Calculated properties

We ran DFT (PBEsol) on the (10-10) facet of Hf4AlN3 [P63/mmc] and found that its work function is 3.23 eV.
When the (11-23) facet of Ta5N6 [P63/mcm] is calculated with DFT (PBEsol), the work function is 3.90 eV.